At the r2SCAN level, As on Ga's site next to Be on Ga's site in zinc-blende GaAs (space group F-43m) (charge +1) shows an As Bader charge (one atom, 4.3 Å from the defect center) of -0.43 e, a ⟨q_Bader⟩ over 2 Ga atoms at 4.4 Å from the defect centre of 0.67 e, a ⟨q_Bader⟩ over 2 Ga atoms at 5.2 Å from the defect centre of 0.67 e, a ⟨q_Bader⟩ over 2 Ga atoms at 5.3 Å from the defect centre of 0.66 e, a Ga Bader charge (one atom, 5.9 Å from the defect center) of 0.67 e and a Ga Bader charge (one atom, 6.1 Å from the defect center) of 0.66 e.
According to r²SCAN on r²SCAN+rVV10 geometries, an As atom (bonded to 3 H, and to Ga of the surface) of intact adsorbed AsH3 on bare In0.5Ga0.5As(110) (coverage 0.69 per nm²) (remark: the alloy is an ordered stand-in) has a ground-state Bader charge of As of 0.69 e, a Bader charge on As in the core-hole state, including the charge of the hole of 0.45 e and a Bader electrons gained by the adsorbate upon core-hole creation (overestimates the charge transfer) of 0.38.